According to WC, Zn2Cu3NiSe8 [Imm2] (remark: doubtful: it includes the strain energy of another functional's geometry) has an energy of mixing from Zn5NiSe8 and Cu5NiSe8 in the F-43m structure of 4.520 meV/atom.